1. CsCl [Pm-3m]: HSE06@PBE computed E_gap 6.53 eV; vs experimental value: band gap = 8.3 eV
2. SnGeTe2 [Cm], (010) surface, 4.3 Å film: GGA-PBEsol IP 4.42 eV
3. W2MoSi6 (tungsten molybdenum silicide) [Fmmm]: rVV10 (remark: doubtful) average DOS within approximately ±0.2 eV of the Fermi level 0.081 states/eV per atom
4. ordered MgSn0.5Si0.5N2(100) surface [I-4], 4.7 Å film: GGA-PBEsol specific surface energy 1.59 J m-2
5. copper thiogallate [Cm], Cl on the S site (Cl_S) (next to 3 Cu and 1 Ga), under -1% of biaxial strain in the (10-10) plane, 1 in 16: GGA-PBE unit-cell edge length a 6.733 angstrom, lattice parameter b 3.762 angstrom, cell parameter along the c axis 6.166 angstrom, average of the 4 shortest interatomic distances from the doping site 2.483 angstrom, relative change in volume per atom 1.322 %
6. hcp elemental rhodium(0001) surface [P63/mmc], 8.7 Å film: DFT-LDA average DOS within approximately ±0.2 eV of the Fermi level 1.886 states/eV per atom
7. hexagonal-diamond Ge [P63/mmc], (10-11) surface, 7.7 Å film, hydrogen-capped: r2SCAN meta-GGA IP 4.64 eV
8. antimony selenide bromide [Pnma], neutral Se-on-Br antisite defect (Se_Br), 24-atom cell: PBE+D3 (remark: doubtful: the moment doesn't fit the electron count, so bands are partly filled on this k-mesh) total spin moment per cell 0.778 Bohr magnetons, maximum local spin moment 0.297 Bohr magnetons
9. indium(II) sulfide, 2D slab: HSE06+D3(BJ) electron affinity χ 3.98 eV
10. VCrCl6 (vanadium chromium chloride) [R3], 2D slab, 2 layers: rev-vdW-DF2 net magnetic moment μ 0.62 μ_B/atom
11. B3NP2(100) surface [Imm2], 9.0 Å film: vdW-DF-cx (remark: doubtful: it includes the strain energy of another functional's geometry) specific surface energy 1.56 J m-2
12. Al3P2As(11-20) surface [P3m1], 5.9 Å film: GGA-PBE electron affinity χ 5.10 eV